{"compound": "Ta₂V₂C₃", "space_group": "C2/m", "method": "DFT-PBEsol", "lowest zone-center optical phonon frequency (negative if imaginary) [1/cm]": 143.3}